Simulation summary

Na5Co3Mn2O10 (No. 12) was studied in DFT-r2SCAN, where its net moment equals 0.00 μB per atom. Within DFT-PBE, CdI3Br (No. 70) is found to have a net moment of 0.00 μB per atom.